First-principles data

Within RPBE, orthorhombic Co3Si (010) [Cmmm, no. 65] (remark: on (010), next to Co and Si) is found to have a RPBE dissociative adsorption energy of N2 (adjacent fragments) of -0.35 eV.
tetragonal Bi3La4Te (001) [I4/mmm, no. 139] was studied in RPBE (remark: on the LaBi side of (001), next to Bi and La), where its RPBE dissociative adsorption energy of N2 (adjacent fragments) equals 0.46 eV.